Calculated properties

compound  symmetry  case  method  remark  result
Ba4Sn2O  P2_1/m  -  r²SCAN + spin-orbit coupling  The undoped crystal's own electrons and holes change the coefficient by 10 μV/K or more up to 10²⁰ per cm³ at 300 K, up to 10²⁰ at 600 K and up to 10²⁰ at 900 K, and the second set's often at heavier doping and lower temperature too. Those values, of which some even have their sign reversed, hang on the overlap, and on giving electrons and holes the same relaxation time. r2SCAN can close a real gap. HSE06 gives these bands no gap  undoped Seebeck coefficient (second, 300 K) 8 μV/K
FePd2Pt  P4/mmm  -  r²SCAN  -  field gradient's asymmetry (Pd) 0.19
NbIr(100) on top of ZnGa2O4(100)  -  -  r²SCAN+rVV10  -  interface dipole -1.56 eV
InAlTeO6  P-31c  holes  HSE06 + spin-orbit coupling  The holes are so heavy that they may hop rather than move in bands, which the calculation assumes  highest power factor over relaxation time (900 K) 36 ×10¹⁰ W/(m K² s)